Calculated properties

crystal  space group  case  functional  remark  result
tetragonal magnesium fluoride  -  ruthenium at an interstitial site  r2SCAN with HSE06 band edges  a lower state may be missing; less sure for a partly filled d or f shell; the host's gap may be too narrow  transition level above valence band (+1/0) 6.74 eV; transition level below conduction band (+1/0) 2.73 eV; transition level above valence band (0/-1) 8.28 eV; transition level below conduction band (0/-1) 1.19 eV; transition level above valence band (-1/-2) 8.85 eV; transition level below conduction band (-1/-2) 0.62 eV
4H-SiC  P63mc  Ga on Si's site next to O on C's site, 4H polytype, charge 0, C1 symmetry, atom: the defect's O, with 2 Si and 1 Ga as neighbours  DFT (r2SCAN)  -  single-atom (Einstein) wavenumber (stiffest axis, with all other atoms held) 580 cm-1; single-atom (Einstein) wavenumber (middle axis, with all other atoms held) 431 cm-1; single-atom (Einstein) wavenumber (softest axis, with all other atoms held) 293 cm-1
bare GaAs(110)  -  surface Ga atom (bonded to 3 As, and to Cl of the adsorbate; 0.2 Å below the adsorbate-free surface's top heavy atom) beside reacted Cl2 (split into Cl (on As) and Cl (on Ga)), coverage 0.74 per nm²  HSE06 ΔSCF on r2SCAN+rVV10 geometries  its lab check passed, but had no case like this; its calibration, in a metal, may not carry over; other products may be lower  core-level Ga 2p3/2 binding energy (from the vacuum level of the adsorbate-free surface, calibrated to one measured line) 1121.99 eV
isolated slab with 2 metal-atom layers built from bulk ferroelectric Pca21 Hf₀.₅Zr₀.₅O₂ in the (010) orientation  -  polarization parallel to c, Hf and Zr on alternate planes, in-plane lattice relaxed, areas as cut, unterminated faces  r2SCAN+rVV10  not checked against measurements; the film left that phase as it relaxed, and what it became depends on the search  spacing between cation layers 1 and 2 (counted from the surface, mean of both faces) 2.402 Å